Calculated properties

Ta_Hf–H_i in monoclinic HfO2 (P21/c) (spin-polarized, total moment 0 μB at charge state 0 and 1 μB at charge state -1) was studied in HSE06 (remark: such energies were too low in their lab check), where its Franck-Condon photoionization energy for electron release from charge -1 equals 1.62 eV.